Crystal, Case, Functional, Remark, Result
amorphous InGaZnO4, "Ga atom (bonded to 4 O; 2.98 Å from the defect) at interstitial H (charge -1; as a hydroxyl; nearest metals Zn at 2.5 Å, Ga at 2.6 Å, Ga at 2.6 Å, Zn at 2.7 Å and In at 3.0 Å)", r2SCAN, "not checked against measurements; a learned potential made the glass; it may ionize in a larger cell; metals trap two of the electrons, and in HSE06 such forms are almost never as stable as charge +1; includes a lasting rearrangement of the glass; without the cell's charged background, about 0.2 eV higher per unit of positive charge; with the core hole its sign may differ", "Ga 1s binding energy shift in the initial-state approximation, relative to the Ga mean in the pristine film -0.01 eV; initial-state Ga 1s core-level binding energy shift relative to the same atom in the defect-free structure 0.20 eV"
amorphous SiO₂ surface at a coverage of 4.1 OH per nm², "Cl atom (in C3H8ClOSi; bonded to Si; accepting an H bond from O) of the adsorbed product of the step O-Si(nPr)Cl2* + H2O → O-Si(nPr)Cl(OH)* + HCl (earlier: Si(nPr)Cl3 binds at O-H and loses Cl as HCl), at a coverage of 0.69/nm²", r²SCAN+rVV10, "one small patch, and a learned potential made the glass; the surface is metastable, as it has a lower form; the product may have lower forms", "r(Cl-Si) 2.10 Å; accepted H-bond length (H···acceptor, O donor) 2.19 Å; height along the surface normal, measured from the adsorbate-free slab's topmost heavy atom -0.4 Å"
ruthenium (0001) surface with a quarter monolayer of oxygen adsorbed at hcp sites in a (2×2) pattern, "reaction Pt(MeCp)Me3 → Pt(MeCp)Me2* + Me* (dissociative adsorption), cell cross-section 1.01 nm² parallel to the surface", transition-state theory on rev-vdW-DF2//r²SCAN+rVV10, r2SCAN+rVV10 missed its lab check on barriers; a higher saddle may lie on the way, "log10 of the surface reaction rate constant in s⁻¹, starting from the adsorbed state, at 100 °C 5.5; log10 of the surface reaction rate constant in s⁻¹, starting from the adsorbed state, at 200 °C 7.1; log10 of the surface reaction rate constant in s⁻¹, starting from the adsorbed state, at 300 °C 8.1; log10 of the surface reaction rate constant in s⁻¹, starting from the adsorbed state, at 400 °C 8.8"
baddeleyite-type HfO₂, "O–O defect pair (Oᵢ–Oᵢ), charge -2, atom: Hf with 9 O at 2.06 to 2.74 Å, 2.1 Å from the defect", r²SCAN ΔSCF, "such values missed their lab check, which had only other elements; the frozen core may make Hf's shifts 10 to 20% too large", Hf 4f XPS chemical shift relative to the defect-free host -0.65 eV; Hf 4f initial-state CLS vs. defect-free bulk -0.58 eV; final-state term of the Hf 4f CLS (referenced to the defect-free bulk) -0.07 eV
Si(111) with every top Si atom bearing a single H, "etch step (*Si)SiH2F + HF(g) → *SiH + SiH2F2(g) (HF breaking the last Si-Si back bond), simulation cell with a 1.15 nm² cross-section parallel to the surface", transition-state theory on ωB97M-V//r²SCAN+rVV10, r2SCAN+rVV10 missed its lab check on barriers, "log10 of the pseudo-first-order rate constant in s⁻¹ per free site, from the gas at 1 Torr and 25 °C -17.9; log10 of the pseudo-first-order rate constant in s⁻¹ per free site, from the gas at 1 Torr and 250 °C -9.2; log10 of the pseudo-first-order rate constant in s⁻¹ per free site, from the gas at 1 Torr and 600 °C -4.4; log10 of the surface reaction rate constant in s⁻¹ at 25 °C, from the adsorbed state -13.0; log10 of the surface reaction rate constant in s⁻¹ at 250 °C, from the adsorbed state -2.5; log10 of the surface reaction rate constant in s⁻¹ at 600 °C, from the adsorbed state 3.1"
oxygen interstitial in the asymmetric 61.9° (1 5̄ 5)/(7̄ 1̄ 1) coincidence boundary (Σ17) of bcc molybdenum, "rank 1 among 60 sites, lowest MLIP energy first, solute density 0.71 nm⁻²", r2SCAN, not checked against measurements; the solute changed the boundary's structure, impurity segregation energy from the most stable site in the molybdenum bulk (negative if the impurity is bound) -2.35 eV